Computed values

Calculations on Zn2MgO3 [Cm, monoclinic] with GGA-PBEsol yield a reciprocal of the direction-averaged inverse hole effective mass of 0.658 mₑ.